Simulation summary

aluminium antimonide [F-43m], recoiling Sb atom, PKA coordinated by 4 Al, 144-atom supercell, 0 K, recoil direction [-0.2 -1 -0.57], 29° from the direction to a bonded neighbor, impact parameter 1.3 Å with the Al atom 2.3 Å ahead, single trajectory, PKA energy 17.2 eV / r²SCAN molecular dynamics / final number of aluminum vacancies (V_Al) 1 / final number of antimony vacancies (V_Sb) 0.00 / final N_int + N_off-site + N_antisite 1 / number of atoms that replaced another atom of the same element 0.00 / final PKA distance d_final from its starting site 0.3 Å